DFT results

Compound, Theory, Result
cubic Nb (100)/monoclinic ZrO2 (11-1), r2SCAN+rVV10, minimum interfacial distance 2.14 angstrom; interface dipole barrier -0.174 eV
hexagonal AuSn (0001)/monoclinic YNbO4 (010), r2SCAN+rVV10, minimum interfacial distance 2.28 angstrom; interface dipole barrier -0.0139 eV
cubic TiIr3 (100)/tetragonal PbF4 (001), r2SCAN+rVV10, minimum interfacial distance 1.96 angstrom; interface dipole barrier -3.29 eV
cubic ScSe (100)/cubic SrN2O6 (100), r2SCAN+rVV10, minimum interfacial distance 1.75 angstrom; interface dipole barrier -1.54 eV
cubic Ta (110)/orthorhombic Cs2S (001), r2SCAN+rVV10, minimum interfacial distance 2.49 angstrom; interface dipole barrier 3.96 eV
TiSi2 (010) [Cmcm]/trigonal Ge2As2Te5 (0001), r2SCAN+rVV10, minimum interfacial distance 2.68 angstrom; interface dipole barrier -0.546 eV
hexagonal AuSn (10-11)/trigonal BeF2 (10-11), r2SCAN+rVV10, minimum interfacial distance 2.24 angstrom; interface dipole barrier -1.08 eV
P42/mnm IrO2(100) on R-3m KPrS2(10-14), r2SCAN+rVV10, minimum interfacial distance 2.22 angstrom; interface dipole barrier 2.42 eV
hexagonal TiSe (10-10)/rhombohedral KPrO2 (10-14), r2SCAN+rVV10, minimum interfacial distance 3.17 angstrom; interface dipole barrier 0.616 eV
Im-3m Fe(111) on P21/c BaO2H2(001), r2SCAN+rVV10, minimum interfacial distance 2.03 angstrom; interface dipole barrier 2.99 eV
Fm-3m NbN(100) on I23 Bi12SiO20(100), r2SCAN+rVV10, minimum interfacial distance 1.96 angstrom
hexagonal Co (0001)/rhombohedral GeTe (11-20), r2SCAN+rVV10, minimum interfacial distance 2.27 angstrom; interface dipole barrier 0.614 eV
P6/mmm TaB2(10-11) on P6222 CrSi2(10-10), r2SCAN+rVV10, minimum interfacial distance 2.06 angstrom
cubic PdGa (100)/orthorhombic ZrO2 (100), r2SCAN+rVV10, minimum interfacial distance 1.95 angstrom; interface dipole barrier 0.543 eV
cubic AuZn (100)/cubic CaS (100), r2SCAN+rVV10, minimum interfacial distance 2.25 angstrom; interface dipole barrier 1.72 eV
cubic Pt (100)/cubic MgRh2O4 (100), r2SCAN+rVV10, minimum interfacial distance 2.01 angstrom; interface dipole barrier 0.654 eV